First-principles data

Compound  Space group  System  Theory  CBM depth below vacuum [eV]  experiment
bismuth cobalt aluminum oxide (Bi4CoAl7O18)  P2  (001) surface, terminated by Bi (out of BiAl), with 2 O, Al (out of BiAl), O, O and Al2O beneath, from the bulk band edges  r2SCAN+U  2.77  -
inverse perovskite Ca3SnO  -  (210) surface, CaSn-terminated, with Ca2O beneath, from the bulk band edges  r2SCAN  2.96  -
silver palladium rhodium oxide (AgPdRhO4)  Imma  (110) surface, terminated by 2 O, with PdRh beneath, from the bulk band edges  r2SCAN  5.32  -
BaCuSeF  P4/nmm  (102) surface, CuF-terminated, with Ba beneath, from the bulk band edges  r2SCAN  1.66  -
rubidium gold antimonide (Rb3Au3Sb2)  R-3m  (01-15) surface, terminated by a half layer of Au, with Sb beneath, from the bulk band edges  HSE06  2.12  -
Ag3Co(CN)6  P-31m  (0001) surface, ending in half a plane of Ag over 3 N, from the bulk band edges  HSE06  2.65  -
ε-iron sesquioxide  -  (120) surface, terminated by O (out of Fe2O4), with a half layer of O, a half layer of Fe2O2, a half layer of Fe4O4, a half layer of Fe2O2, a half layer of O, Fe, Fe2O3 (out of Fe2O4) and O beneath, from the bulk band edges  r2SCAN+U  4.90  Fe2O3 (α, R-3c): electron affinity = 4.5 eV
calcium chromium nitride (Ca2CrN3)  P-1  (110) surface, Ca-terminated, with N beneath, from the bulk band edges  HSE06  0.43  -